Within HSE06, Al substituting for Cd (site 4 of 4) in MgCd2S3 (space group P3m1) (1 in 12) (remark: doubtful: it includes the strain energy of another functional's geometry) is found to have a substitution energy E_sub of 0.3 eV.

Within r2SCAN, a neutral Ti-on-Au antisite (Ti_Au) in TiPtAu (space group I4mm, tetragonal) (simulation box of 27 atoms) is found to have a density of electronic states g(E) within roughly 0.4 eV on either side of the Fermi level of 0.638 states/eV per atom.

Within r2SCAN+rVV10, a neutral Ge vacancy (10-fold site) in Ti2SiGe3 (space group C222) (36-atom cell) is found to have a density of electronic states g(E) within roughly 0.4 eV on either side of the Fermi level of 0.444 states/eV per atom.

BaCaSnAsP (space group Cmc21) was studied in HSE06, where its mean bond length at the P site for 3-fold coordination equals 2.738 Å.

A neutral Ar interstitial (Ar_i) in NaCuZr2F11 (space group P-1, triclinic) (30-atom cell, μi = μi(pure element)) was studied in r2SCAN, where its energy of formation equals 1.6 eV.

Within MACE-MPA-0 (machine-learned potential), a (010)-oriented surface of Ga2AlAs3 (space group Cc, monoclinic) (t_film = 6.9 Å) is found to have a surface formation energy of 0.5 J/m^2.

Within LAK, a Br-on-O substitution (Br_O) (2-fold site) in YC3O6H3 (space group R3m, rhombohedral) (substituted fraction x = 1/12) is found to have a computed max. energy gap near EF of 2.869 eV and a computed HOMO-LUMO gap of 1.414 eV.

Within LDA, a neutral Ca vacancy in a sheet of Ca2MnBr6 (27-atom cell) is found to have a computed max. energy gap near EF of 0.993 eV and a computed HOMO-LUMO gap of 0.274 eV.

Within mBEEF, As substituting for V in A15 V3Pd (space group Pm-3n) (1 in 24) is found to have a density of electronic states g(E) within roughly 0.4 eV on either side of the Fermi level of 1.163 states/eV per atom.

A neutral Zn-on-Fe antisite (Zn_Fe) (14-fold site) in Fe8Zn (space group I4/mmm, tetragonal) (simulation box of 27 atoms) was studied in PBEsol, where its density of electronic states g(E) within roughly 0.4 eV on either side of the Fermi level equals 0.933 states/eV per atom, its spin polarization near the Fermi level equals 5.27 %, its total spin moment ms of the cell equals 48.98 Bohr magnetons and its maximum local spin moment equals 2.209 Bohr magnetons.

Within mTASK, Ba4Mg4PbGe3 (space group I4mm) is found to have a density of electronic states g(E) within roughly 0.4 eV on either side of the Fermi level of 0.039 states/eV per atom.

A neutral Ca-on-Ba antisite (Ca_Ba) (site 2 of 2) in Ba3CaF8 (space group I4/mmm, tetragonal) (simulation box of 24 atoms) was studied in r2SCAN, where its mean outward relaxation of the nearest neighbours around the defect equals -0.167 Å and its maximum atomic displacement in the host lattice equals 0.195 Å.